Computed values

[HSE06 hybrid DFT] Si, nickel substitutional, charge -2, spin 1, about C3v symmetry, nucleus: Si with 1 Ni at 2.26 Å and 3 Si at 2.33 to 2.34 Å, 2.26 Å from the atom with the most spin (remark: rough, as it's sensitive to the k-mesh; the isotropic part lacks core polarization): eigenvalue of A(²⁹Si) closest to zero = 14.9 MHz, median-magnitude eigenvalue of A(²⁹Si) = 16.1 MHz, largest-magnitude principal component of A(²⁹Si) = 16.1 MHz
[HSE06 hybrid DFT] 4H-SiC (P63mc), Ti on Si's site next to a vacancy of Si, 4H polytype, charge -2, spin 1, on the hexagonal site of Si and the quasi-cubic site of Si, about Cs symmetry, nucleus: Si with 4 C at 1.83 to 1.91 Å, 1.83 Å from the atom with the most spin, mean of 2 alike, the 2nd highest in isotropic coupling's size of 3 such (remark: the isotropic part lacks core polarization): eigenvalue of A(²⁹Si) closest to zero = 12.0 MHz, median-magnitude eigenvalue of A(²⁹Si) = 12.9 MHz, largest-magnitude principal component of A(²⁹Si) = 13.6 MHz